| Crystal | Symmetry | System | Method | Remark | Result |
|---|---|---|---|---|---|
| 4H-SiC | P63mc | Cl on C's site, 4H polytype, charge +1, Cs symmetry, atom: the defect's Cl, with 4 Si as neighbours | r2SCAN meta-GGA | the ground state's spin is unsure | on-site IFC along the stiffest principal axis (rest of the lattice fixed) 11.4 eV/Å²; on-site IFC (intermediate axis, other atoms fixed) 11.0 eV/Å²; on-site force constant along the softest direction (all other atoms fixed) 8.95 eV/Å² |
| bixbyite indium oxide | Ia-3 | (Zn_{In} + N_{O}) complex, charge -1, C1 symmetry, atom: the defect's N, with 3 In and 1 Zn as neighbours | r2SCAN meta-GGA | - | on-site IFC along the stiffest principal axis (rest of the lattice fixed) 21.4 eV/Å²; on-site IFC (intermediate axis, other atoms fixed) 12.0 eV/Å²; on-site force constant along the softest direction (all other atoms fixed) 4.57 eV/Å² |
| zinc-blende indium phosphide | - | (H_{i} + S_{P}) complex, charge 0, C3v symmetry, atom: the defect's S, with 3 In as neighbours | r2SCAN meta-GGA | the structure may be metastable in r2SCAN | on-site IFC along the stiffest principal axis (rest of the lattice fixed) 7.33 eV/Å²; on-site IFC (intermediate axis, other atoms fixed) 7.31 eV/Å²; on-site force constant along the softest direction (all other atoms fixed) 3.70 eV/Å² |
| rock-salt magnesium oxide | - | O_{i} center, charge -2, Td symmetry, atom: the defect's O, with 4 Mg as neighbours | r2SCAN meta-GGA | - | on-site IFC along the stiffest principal axis (rest of the lattice fixed) 27.8 eV/Å²; on-site IFC (intermediate axis, other atoms fixed) 27.7 eV/Å²; on-site force constant along the softest direction (all other atoms fixed) 27.4 eV/Å² |
| wurtzite AlN | P63mc | Be on Al's site next to interstitial H, charge 0, C3v symmetry, atom: the defect's H, with 1 N as neighbours | r2SCAN meta-GGA | - | on-site IFC along the stiffest principal axis (rest of the lattice fixed) 43.8 eV/Å²; on-site IFC (intermediate axis, other atoms fixed) 1.66 eV/Å²; on-site force constant along the softest direction (all other atoms fixed) 1.46 eV/Å²; ΔZPE (H − D, harmonic approximation) 83 meV |
| polar orthorhombic hafnium oxide | Pca21 | (O_{i} + Si_{Hf}) complex, charge +1, C1 symmetry, atom: the defect's Si, with 6 O as neighbours | r2SCAN meta-GGA | - | on-site IFC along the stiffest principal axis (rest of the lattice fixed) 35.8 eV/Å²; on-site IFC (intermediate axis, other atoms fixed) 23.4 eV/Å²; on-site force constant along the softest direction (all other atoms fixed) 18.3 eV/Å² |
| cubic boron nitride | - | (H_{i} + Si_{B}) complex, charge 0, C3v symmetry, atom: the defect's H, with 1 Si and 3 B as neighbours | r2SCAN meta-GGA | - | on-site IFC along the stiffest principal axis (rest of the lattice fixed) 26.3 eV/Å²; on-site IFC (intermediate axis, other atoms fixed) 11.8 eV/Å²; on-site force constant along the softest direction (all other atoms fixed) 11.8 eV/Å²; ΔZPE (H − D, harmonic approximation) 111 meV |